Computed values

According to r2SCAN+rVV10, tetragonal Sr2Ti2As2OF2 (I4/mmm) has an energy of formation of -2.67 eV per atom.
According to AM05, triclinic Mg3ZnCd2S4Se2 (P1) (remark: doubtful: it includes the strain energy of another functional's geometry) has an energy of formation of -0.95 eV per atom.
According to r2SCAN, trigonal intermetallic Mn4NiCu5 (P3m1) (remark: not the ground state; doubtful) has an energy of formation of 0.11 eV per atom.
At the PBEsol level, tetragonal intermetallic TaAg5 (P4/mmm) shows an energy of formation of 0.12 eV per atom.
According to SevenNet-0 (machine-learned potential), trigonal InAl5SbAs5 (P3m1) has an energy of formation of -0.38 eV per atom.
At the HSE06 level, As3NbO7 (C2221) (remark: doubtful: it includes the strain energy of another functional's geometry) shows an energy of formation of -1.48 eV per atom.
According to r2SCAN, GeAs2S2Te2 (Imm2) has an energy of formation of 0.05 eV per atom.
According to r2SCAN+SOC, orthorhombic intermetallic Sc6Ru3Rh2 (Immm) has an energy of formation of -0.70 eV per atom.
According to MACE-MPA-0 (machine-learned potential), monoclinic PbTiP2O8 (C2/m) has an energy of formation of -2.52 eV per atom.
At the HSE06 level, rhombohedral palladium telluride (Pd2Te3) (R-3m) (remark: doubtful: it includes the strain energy of another functional's geometry) shows an energy of formation of -0.37 eV per atom.
At the r2SCAN level, hexagonal intermetallic ScAuIn (P-62m) shows an energy of formation of -0.76 eV per atom.
According to r2SCAN+D3(BJ), C24Cl16N2 (P21/c) has an energy of formation of -0.04 eV per atom.
At the RPA@r2SCAN level, tetragonal intermetallic TiNi (P4/nmm) shows an energy of formation of -0.25 eV per atom. Measurements on TiNi (phase not stated) find a formation enthalpy of -67.8 kJ/mol (298 K).
At the SevenNet-0 (machine-learned potential) level, trigonal MoSeTe (P-3m1) (remark: doubtful: it includes the strain energy of another functional's geometry) shows an energy of formation of -0.51 eV per atom.
According to PBEsol, orthorhombic intermetallic CoIrPt4 (Cmmm) has an energy of formation of -0.01 eV per atom.
At the SevenNet-0 (machine-learned potential) level, orthorhombic barium vanadium sulfide (BaVS3) (Cmc2_1) shows an energy of formation of -1.39 eV per atom.
According to PBEsol, tetragonal intermetallic PdCdIn4 (P4/mmm) has an energy of formation of -0.18 eV per atom.
At the SCAN level, LaZrAgN (Cmcm) (remark: doubtful: it includes the strain energy of another functional's geometry) shows an energy of formation of -1.09 eV per atom.
According to PBEsol, cubic intermetallic MgPt4Ag (F-43m) has an energy of formation of -0.26 eV per atom.
At the r2SCAN level, tetragonal BaAgPTe4 (I-4) shows an energy of formation of -0.48 eV per atom.
At the OFR2 level, cubic Ge3P4 (P-43m) shows an energy of formation of 0.01 eV per atom.
According to r2SCAN, rhombohedral ScInGaAlO6 (R3) has an energy of formation of -2.70 eV per atom.
According to MS0, monoclinic Hf2TaWNi2Si6 (Cm) (remark: doubtful: it includes the strain energy of another functional's geometry) has an energy of formation of -0.25 eV per atom.
According to r2SCAN, rhombohedral cadmium chromium aluminum oxide (Cd2CrAl3O8) (R-3m) has an energy of formation of -2.59 eV per atom.